Simulation summary

In3AlGa2Sb6 (space group P31m) was studied in DFT-r2SCAN, where its atomic volume equals 32.1 Å3/atom. Within DFT-PBEsol, a neutral Sb vacancy in Ti2SbS (space group R3m) (52-atom cell) is found to have a DOS within ~0.4 eV of E$_{F}$ of 0.676 states/eV per atom. Gallium incorporated on the magnesium sublattice (Ga$_\text{Mg}$) in Bi2 Mg1 O6 (space group P4$_{2}$/mnm) (1 in 4) was studied in r2SCAN+rVV10, where its substitution energy E$_{sub}$ equals 1.12 eV. Within DFT (LDA), the (100) facet of tetragonal barium peroxide (space group I4/mmm) (9.4 Å film) is found to have an ionisation energy of 3.04 eV. The (11$\bar{2}$0) facet of Ga1 La2 Te1 (space group R$\bar{3}$m) (10.8 Å film) was studied in SCAN+rVV10 (remark: doubtful: it includes the strain energy of another functional's geometry), where its surface energy γ equals 1.00 J/m². Within DFT (LDA), SrPd2Sb (space group Pnma) is found to have a DOS within ~0.4 eV of E$_{F}$ of 0.341 states/eV per atom. Within r2SCAN+rVV10, cobalt incorporated on the silicon sublattice (Co$_\text{Si}$) (site 4 of 10) in ordered Sn$_{0.125}$Ge$_{0.25}$Si$_{0.625}$ (space group P3m1) (1 in 30) is found to have a substitution energy E$_{sub}$ of 1.82 eV. Neutral antisite zinc on the aluminum sublattice (Zn$_\text{Al}$) in Al1 La1 Zn1 (space group C2/m) (24-atom cell) was studied in TM, where its DOS within ~0.4 eV of E$_{F}$ equals 0.594 states/eV per atom. Within HSEsol, a neutral vacancy on the tellurium sublattice (V$_\text{Te}$) in B1 Te2 Ti4 (space group I4/m) (28-atom cell) is found to have a DOS within ~0.4 eV of E$_{F}$ of 0.542 states/eV per atom. Calcium incorporated on the gallium sublattice (Ca$_\text{Ga}$) (4-fold site) in β-gallium oxide (space group C2/m) (1 in 12) was studied in r2SCAN+D3(BJ)-ATM, where its substitution energy E$_{sub}$ equals 1.24 eV. The (010) facet of Cu1 In1 Y4 (space group P2$_{1}$/m) (3.5 Å film) was studied in PET-OMat-S (machine-learned potential), where its surface energy γ equals 0.99 J/m². Within DFT-PBEsol, Cr2 Pd1 V1 (space group Ama2) is found to have a degree of spin polarisation around E$_{F}$ of -0.01 % and a mixing enthalpy with respect to Pm$\bar{3}$n Cr$_{3}$Pd and Pm$\bar{3}$n V$_{3}$Pd of -6.640 meV atom⁻¹.